Computed values

Within r²SCAN+U, Cs4U3Si4O17 in Cm is found to have an electrons per atom (filled shells, Cs 5p) of 5.9, a band centre from the valence band top (filled shells, Cs 5p) of -8.73 eV, an electrons per atom (filled shells, U 6d) of 1.5, a band centre from the valence band top (filled shells, U 6d) of -5.24 eV, an electrons per atom (filled shells, U 5f) of 2.6 and a band centre from the valence band top (filled shells, U 5f) of -2.31 eV.

Ta10TeSe3 in P4mm was studied in r²SCAN+rVV10, where its electrons per atom (filled shells, Ta 5d) equals 4.0, its band centre from the Fermi level (filled shells, Ta 5d) equals -2.31 eV, its electrons per atom (filled shells, Te 5s) equals 1.8, its band centre from the Fermi level (filled shells, Te 5s) equals -12.28 eV, its electrons per atom (filled shells, Te 5p) equals 4.1 and its band centre from the Fermi level (filled shells, Te 5p) equals -4.25 eV.

orthorhombic La3SbS6 in Cmc2_1 was studied in r²SCAN+rVV10, where its electrons per atom (filled shells, La 5d) equals 1.7, its electrons per atom (filled shells, La 4f) equals 0.2, its band centre from the valence band top (filled shells, La 4f) equals -1.56 eV, its electrons per atom (filled shells, Sb 5s) equals 1.9, its band centre from the valence band top (filled shells, Sb 5s) equals -8.21 eV and its electrons per atom (filled shells, Sb 5p) equals 2.3.

Within r²SCAN+rVV10, orthorhombic CdH2SBr2 in Cmc2_1 is found to have an electrons per atom (filled shells, Br 4p) of 5.6 and a band centre from the valence band top (filled shells, Br 4p) of -1.18 eV.

ZnPtTaO6 in P42nm was studied in r²SCAN, where its electrons per atom (filled shells, O 2p) equals 4.9 and its band centre from the Fermi level (filled shells, O 2p) equals -3.34 eV.

Within r²SCAN, K2(H6TeO6)(NO3)2·2H2O in P21/c is found to have an electrons per atom (filled shells, Te 5s) of 0.8, a band centre from the valence band top (filled shells, Te 5s) of -10.97 eV, an electrons per atom (filled shells, Te 5p) of 1.4, a band centre from the valence band top (filled shells, Te 5p) of -6.54 eV, an electrons per atom (filled shells, O 2p) of 4.8 and a band centre from the valence band top (filled shells, O 2p) of -3.20 eV.

Within r²SCAN, NpPd5Al2 in I4/mmm is found to have an electrons per atom (filled shells, Al 3p) of 2.1 and a band centre from the Fermi level (filled shells, Al 3p) of -4.15 eV.

Within r²SCAN+U, Sr3Fe2TcO9 in C2/m is found to have an electrons per atom (filled shells, Fe 3d) of 5.7, a band centre from the Fermi level (filled shells, Fe 3d) of -6.04 eV, an electrons per atom (filled shells, Tc 4d) of 4.4, a band centre from the Fermi level (filled shells, Tc 4d) of -5.66 eV, an electrons per atom (filled shells, O 2p) of 5.1 and a band centre from the Fermi level (filled shells, O 2p) of -3.41 eV.

Within r²SCAN+rVV10, monoclinic Sc3SnTe2 in C2/m is found to have an electrons per atom (filled shells, Te 5s) of 1.7, a band centre from the Fermi level (filled shells, Te 5s) of -12.66 eV, an electrons per atom (filled shells, Te 5p) of 4.7 and a band centre from the Fermi level (filled shells, Te 5p) of -4.32 eV.

Within r²SCAN, tetragonal CeAg2UO2Se2 in P4mm is found to have an electrons per atom (filled shells, U 6d) of 1.5, a band centre from the Fermi level (filled shells, U 6d) of -5.53 eV, an electrons per atom (filled shells, U 5f) of 3.0, a band centre from the Fermi level (filled shells, U 5f) of -0.90 eV, an electrons per atom (filled shells, O 2p) of 4.7 and a band centre from the Fermi level (filled shells, O 2p) of -5.65 eV.

monoclinic Ir3PdGe4 in Pm was studied in r²SCAN, where its electrons per atom (filled shells, Ge 4p) equals 2.7 and its band centre from the Fermi level (filled shells, Ge 4p) equals -4.09 eV.

Within r²SCAN, orthorhombic Sc5TiAl6 in Immm is found to have an electrons per atom (filled shells, Sc 3d) of 2.0, a band centre from the Fermi level (filled shells, Sc 3d) of -1.96 eV, an electrons per atom (filled shells, Ti 3d) of 3.0, a band centre from the Fermi level (filled shells, Ti 3d) of -1.63 eV, an electrons per atom (filled shells, Al 3p) of 2.4 and a band centre from the Fermi level (filled shells, Al 3p) of -2.89 eV.

tetragonal Ti4GaSb in P4/mcc was studied in r²SCAN, where its electrons per atom (filled shells, Ti 3d) equals 2.9, its band centre from the Fermi level (filled shells, Ti 3d) equals -1.13 eV, its electrons per atom (filled shells, Ga 4s) equals 1.2, its band centre from the Fermi level (filled shells, Ga 4s) equals -6.66 eV, its electrons per atom (filled shells, Ga 4p) equals 2.7 and its band centre from the Fermi level (filled shells, Ga 4p) equals -2.43 eV.

cubic Ni2CuGa in Fm-3m was studied in r²SCAN, where its electrons per atom (filled shells, Ga 4p) equals 2.7 and its band centre from the Fermi level (filled shells, Ga 4p) equals -4.21 eV.

tetragonal Sc2Cr2Ge2C in I4/mmm was studied in r²SCAN, where its electrons per atom (filled shells, Ge 4p) equals 3.3, its band centre from the Fermi level (filled shells, Ge 4p) equals -2.80 eV, its electrons per atom (filled shells, C 2p) equals 3.4 and its band centre from the Fermi level (filled shells, C 2p) equals -4.10 eV.

Within r²SCAN, rhombohedral YAg3S3 in R-3 is found to have an electrons per atom (filled shells, Ag 4d) of 9.8, a band centre from the valence band top (filled shells, Ag 4d) of -3.43 eV, an electrons per atom (filled shells, Y 4d) of 1.8, an electrons per atom (filled shells, S 3p) of 4.9 and a band centre from the valence band top (filled shells, S 3p) of -2.73 eV.

C18H17BrO4 in P-1 was studied in r²SCAN+rVV10, where its electrons per atom (filled shells, C 2p) equals 2.7, its band centre from the valence band top (filled shells, C 2p) equals -5.34 eV, its electrons per atom (filled shells, H 1s) equals 0.7, its band centre from the valence band top (filled shells, H 1s) equals -5.86 eV, its electrons per atom (filled shells, O 2p) equals 4.2 and its band centre from the valence band top (filled shells, O 2p) equals -4.47 eV.

trigonal La3Rh9GeB2 in P-3m1 was studied in r²SCAN, where its electrons per atom (filled shells, Ge 4s) equals 1.3, its band centre from the Fermi level (filled shells, Ge 4s) equals -9.71 eV, its electrons per atom (filled shells, Ge 4p) equals 2.8, its band centre from the Fermi level (filled shells, Ge 4p) equals -3.72 eV, its electrons per atom (filled shells, B 2p) equals 2.3 and its band centre from the Fermi level (filled shells, B 2p) equals -4.37 eV.

monoclinic Ba7Au4Zn in Cm was studied in r²SCAN, where its electrons per atom (filled shells, Ba 5p) equals 6.0, its band centre from the Fermi level (filled shells, Ba 5p) equals -14.45 eV, its electrons per atom (filled shells, Au 5d) equals 9.9, its band centre from the Fermi level (filled shells, Au 5d) equals -4.69 eV, its electrons per atom (filled shells, Zn 3d) equals 10 and its band centre from the Fermi level (filled shells, Zn 3d) equals -7.43 eV.

monoclinic Ba2Pd2Au in C2/m was studied in r²SCAN, where its electrons per atom (filled shells, Ba 5p) equals 6.0, its band centre from the Fermi level (filled shells, Ba 5p) equals -13.67 eV, its electrons per atom (filled shells, Pd 4d) equals 9.6, its band centre from the Fermi level (filled shells, Pd 4d) equals -2.21 eV, its electrons per atom (filled shells, Au 5d) equals 9.8 and its band centre from the Fermi level (filled shells, Au 5d) equals -4.45 eV.

orthorhombic strontium thioaluminate (SrAl2S4) in Cccm was studied in r²SCAN, where its electrons per atom (filled shells, Al 3p) equals 1.6, its electrons per atom (filled shells, S 3p) equals 4.9 and its band centre from the valence band top (filled shells, S 3p) equals -1.67 eV.

Within r²SCAN, hexagonal Ti6RhBi2 in P-62m is found to have an electrons per atom (filled shells, Bi 6p) of 3.8 and a band centre from the Fermi level (filled shells, Bi 6p) of -3.81 eV.

trigonal Ba3CaGe2O6 in P-3m1 was studied in r²SCAN, where its electrons per atom (filled shells, Ba 5p) equals 5.9, its band centre from the valence band top (filled shells, Ba 5p) equals -12.23 eV, its electrons per atom (filled shells, Ge 4s) equals 1.2, its band centre from the valence band top (filled shells, Ge 4s) equals -5.46 eV, its electrons per atom (filled shells, Ge 4p) equals 1.6 and its band centre from the valence band top (filled shells, Ge 4p) equals -2.97 eV.

Within r²SCAN, niobium gallium carbide MAX phase is found to have an electrons per atom (filled shells, Nb 4d) of 4.1, a band centre from the Fermi level (filled shells, Nb 4d) of -3.27 eV, an electrons per atom (filled shells, Ga 4s) of 1.1, a band centre from the Fermi level (filled shells, Ga 4s) of -6.49 eV, an electrons per atom (filled shells, Ga 4p) of 2.1 and a band centre from the Fermi level (filled shells, Ga 4p) of -2.98 eV.

Within r²SCAN+rVV10, NiCrSe2 in P21/c is found to have an electrons per atom (filled shells, Ni 3d) of 8.8, a band centre from the Fermi level (filled shells, Ni 3d) of -2.12 eV, an electrons per atom (filled shells, Cr 3d) of 4.9, a band centre from the Fermi level (filled shells, Cr 3d) of -2.22 eV, an electrons per atom (filled shells, Se 4p) of 4.5 and a band centre from the Fermi level (filled shells, Se 4p) of -3.76 eV.

Within r²SCAN, Ag12ZnSn3 in P4/mmm is found to have an electrons per atom (filled shells, Ag 4d) of 9.8, a band centre from the Fermi level (filled shells, Ag 4d) of -5.04 eV, an electrons per atom (filled shells, Zn 3d) of 10, a band centre from the Fermi level (filled shells, Zn 3d) of -7.71 eV, an electrons per atom (filled shells, Sn 5s) of 1.7 and a band centre from the Fermi level (filled shells, Sn 5s) of -7.43 eV.

Within r²SCAN, monoclinic Y4FeIn in C2/c is found to have an electrons per atom (filled shells, In 5p) of 2.6 and a band centre from the Fermi level (filled shells, In 5p) of -1.57 eV.

Within r²SCAN, monoclinic Ti2Te3 in C2/m is found to have an electrons per atom (filled shells, Ti 3d) of 2.9, a band centre from the Fermi level (filled shells, Ti 3d) of -1.97 eV, an electrons per atom (filled shells, Te 5s) of 1.8, a band centre from the Fermi level (filled shells, Te 5s) of -11.58 eV, an electrons per atom (filled shells, Te 5p) of 4.5 and a band centre from the Fermi level (filled shells, Te 5p) of -3.26 eV.

Within r²SCAN+rVV10, orthorhombic Sr3NbAs4 in Pnma is found to have an electrons per atom (filled shells, Nb 4d) of 4.3, a band centre from the Fermi level (filled shells, Nb 4d) of -2.55 eV, an electrons per atom (filled shells, As 4s) of 1.7, a band centre from the Fermi level (filled shells, As 4s) of -10.41 eV, an electrons per atom (filled shells, As 4p) of 4.2 and a band centre from the Fermi level (filled shells, As 4p) of -2.39 eV.

Within r²SCAN+rVV10, monoclinic Sr3CaIr in C2/c is found to have an electrons per atom (filled shells, Ir 5d) of 9.0 and a band centre from the Fermi level (filled shells, Ir 5d) of -1.75 eV.

Within r²SCAN, tetragonal Zr2Ti2BiAs in I4mm is found to have an electrons per atom (filled shells, Zr 4d) of 3.2, a band centre from the Fermi level (filled shells, Zr 4d) of -2.18 eV, an electrons per atom (filled shells, Ti 3d) of 3.0, a band centre from the Fermi level (filled shells, Ti 3d) of -1.48 eV, an electrons per atom (filled shells, Bi 6s) of 1.5 and a band centre from the Fermi level (filled shells, Bi 6s) of -12.17 eV.

Within r²SCAN, hexagonal Zr2AsN in P6_3/mmc is found to have an electrons per atom (filled shells, Zr 4d) of 2.8, a band centre from the Fermi level (filled shells, Zr 4d) of -3.20 eV, an electrons per atom (filled shells, As 4s) of 1.5, a band centre from the Fermi level (filled shells, As 4s) of -11.39 eV, an electrons per atom (filled shells, As 4p) of 3.8 and a band centre from the Fermi level (filled shells, As 4p) of -3.30 eV.